pristine surface of amorphous InGaZnO₄, surface Ga atom (bonded to 3 O, and to Cl of the adsorbate; 1.9 Å below the adsorbate-free surface's top heavy atom) beside reacted SiH2Cl2 (split into ClH2Si (on O and Zn) and Cl (on Ga)), coverage 0.86 per nm²
functional: PBEsol ΔSCF on r2SCAN+rVV10 geometries
remark: its lab check passed, but had no case like this; one small patch, and a learned potential made the glass; other products may be lower
Ga 2p3/2 binding energy shift relative to the substrate peak: 0.33 eV